| compound | symmetry | system | method | remark | result |
|---|---|---|---|---|---|
| amorphous In-Zn-O with In:Zn = 1:2 | - | O atom (bonded to 2 In and 1 Zn; 3.07 Å from the defect) at interstitial H (charge -1; as H on metal; nearest metals In at 1.9 Å, Zn at 2.0 Å, In at 2.2 Å, In at 3.2 Å and In at 3.2 Å) | r2SCAN meta-GGA | not checked against measurements; a learned potential made the glass; usually not the lowest form at this charge; without the cell's charged background, about 0.2 eV higher per unit of positive charge; with the core hole its sign may differ | O 1s BE shift (initial state only) vs. mean O BE of the defect-free film -0.51 eV; defect-induced initial-state shift in the O 1s binding energy of the same atom 0.01 eV |
| the aqueous cleavage of the Si-C bond of Si(OH)3-CH3 (a cluster model of a low-k organosilicate) by water | - | 2 further explicit waters, in pure water, direct path with no adduct | PBE0-D3(BJ)/SMD//B3LYP-D4 | this method missed its lab check | ΔGRC relative to isolated reactants (T = 25 °C) 8.8 kJ/mol; activation Gibbs energy ΔG‡ with respect to separated reactants for the TS forming Si-O, breaking Si-C and transferring 3 H, at 25 °C 207.1 kJ/mol; Gibbs free energy of the product complex relative to the separated reactants at 25 °C -71.7 kJ/mol |
| zincblende ZnS | F-43m, cubic | gold replacing zinc, in its lowest form at each charge | r2SCAN meta-GGA | not checked against measurements | isotropic elastic dipole in charge state -1 with the Fermi level at the VBM (positive for lattice expansion) 2.6 eV |
| Zn at the Ru(0001)/N-terminated wurtzite AlN(000-1) coincidence interface | - | substituting for Ru 1.0 Å from the interface plane, one solute atom per 0.76 nm², matched at 4:3 surface cells, rotated by 30°, AlN strained by 0.5% and 0.5% | r2SCAN meta-GGA | not checked against measurements; an idealized interface, with no sites tried inside the AlN | segregation energy relative to a substitutional site in bulk Ru (negative = favorable segregation) -0.58 eV |
| amorphous In-Ga-Zn-O (In:Ga:Zn = 4:1:1) | - | O atom (bonded to 4 In at 2.14 to 2.28 Å), defect-free, quenched sample 7 | r2SCAN meta-GGA | such values missed their lab check; a learned potential made the glass | ¹⁷O C_Q -2.29 MHz; ηQ 0.86 |
| 4H-SiC | - | carbon–gallium defect pair (C_i–Ga_Si), 4H polytype, charge +1, on the Si site with 4 C at 1.89 to 1.90 Å and the C site with 4 Si at 1.89 Å, atom: Ga with 5 C at 1.95 to 2.47 Å, part of the defect | PBEsol ΔSCF on r2SCAN geometries | such values missed their lab check, which had only other elements | Ga 2p binding energy minus that of gallium substituting for silicon in charge state -1 1.45 eV |
| a-SiO2 terminated by OH at an areal density of 4.1 nm⁻² | - | band of the Si-O stretch of OH bonded to Si (one mode per cell) at the reacting site after the step O-H* + SiPh(OMe)3 → O-SiPh(OMe)2* + MeOH, 1.5 nm² cell | r2SCAN+rVV10 | not checked against measurements; one small patch, and a learned potential made the glass; the product may have lower forms | per-cell infrared absorption intensity for light polarized normal to the surface 42 km/mol |
| MgO | - | gallium–boron defect pair (Ga_Mg–B_Mg), charge +2, Cs symmetry, local vibrational mode: the 2nd highest of 4 | r2SCAN meta-GGA | its lab check passed, but had no case like this | wave number within the harmonic approximation 1145 cm-1; ω_harm (defect B: ¹¹B → ¹⁰B) 1186 cm-1; ω_harm (¹⁶O→¹⁸O, one O at 1.41 Å from defect B) 1136 cm-1 |
| bare amorphous InGaZnO4 | - | N atom (in C10H30N5Ta; bonded to 2 C and Ta; one of 3 alike) of reacted Ta(NMe2)5 (split into C8H24N4Ta (on Ga and O) and C2H6N (on Ga)), coverage 0.86 per nm² | r2SCAN ΔSCF on r2SCAN+rVV10 geometries | not checked against measurements; one small patch, and a learned potential made the glass; other products may be lower | N 1s core-level shift referenced to N with 2 C neighbours and one Ta neighbour in Ta(NMe2)5 vapour, averaged over 5 such atoms 0.97 eV; N 1s ΔEi, initial-state part, relative to N bonded to 2 C and Ta in gaseous Ta(NMe2)5, averaged over 5 such atoms 1.81 eV; final-state effect in the N 1s core-level binding energy shift with respect to N coordinated to 2 C and Ta in gas-phase PDMAT, averaged over 5 such atoms -0.84 eV |
| bare Rh(111) | - | band of the symmetric C-H stretch of CH3 bonded to In (2 modes per cell) at the reacting site after the step InMe3 → InMe2* + Me*, 1.0 nm² cell | DFT (PBEsol) | such values missed their lab check in r2SCAN+rVV10; the product may have lower forms | harmonic freq. (intensity-weighted avg.) 2951 cm-1 |
| In on Hf's site near the interface of amorphous HfO2 on amorphous InGaZn4O7 | - | 2.0 Å into the amorphous HfO2 from interface 2, at a site bonded to 8 O, Fermi level at the VBM of amorphous InGaZn4O7, against tetragonal In and hcp Hf | HISS | one site in one model; includes a wider rearrangement of the stack; not converged with the cell's size; a hybrid's energy for a metal is a doubtful reference; not checked against measurements | E_f (q = 0) 7.77 eV |
| monoclinic ZrO2 | P21/c | Ru on Zr's site, charge -3, spin 1/2, about C1 symmetry, nucleus: O with 1 Ru at 1.98 Å and 2 Zr at 1.98 to 2.08 Å, 1.98 Å from the atom with the most spin | r2SCAN on HSE06 geometries | this charge is never the stable one; in a test radical the isotropic part was over 25% off the all-electron value | ¹⁷O hyperfine coupling (Axx + Ayy + Azz)/3 -6.34 MHz; ¹⁷O dipolar hyperfine coupling T (A∥ = a_iso + 2T) -10.2 MHz |